Compound & Case & Theory & Remark & O 1s XPS binding energy shift (initial-state approximation) referenced to the mean of all O sites in the defect-free film [eV] & Initial-state contribution to the O 1s binding energy shift, referenced to the same atom with no defect present [eV] \\
\hline
amorphous InGaZnO4 (cooled at 3 K/ps) & O atom (of a hydroxyl; neighbours Ga at 1.88 Å (which has 4 O), In at 2.18 Å (6 O); H at 0.997 Å; 1.0 Å from the defect) at interstitial H (charge +1; as a hydroxyl; nearest metals Ga at 2.3 Å, In at 2.5 Å, In at 2.8 Å, In at 3.1 Å and Zn at 3.2 Å) & DFT (r2SCAN) & not checked against measurements; a learned potential made the glass; without the cell's charged background, about 0.2 eV higher per unit of positive charge; with the core hole its sign may differ & 0.58 & 0.68 \\